According to DFT-r2SCAN, P1 Ti1 V1 (space group Pnma) has a 3d-projected electron count per Ti site in the occupied bands of 3.1, an occupied Ti 3d band centre relative to E<sub>F</sub> of -2.27 eV, a 3d-projected electron count per V site in the occupied bands of 4.1, an occupied V 3d band centre relative to E<sub>F</sub> of -2.11 eV, a 3p-projected electron count per P site in the occupied bands of 3.8 and an occupied P 3p band centre relative to E<sub>F</sub> of -4.86 eV.
According to DFT-r2SCAN, Ru1 Sb1 Sc1 (space group Pnma) has a (ρλ)_max (worst transport axis) of 101 ×10⁻¹⁶ Ω m².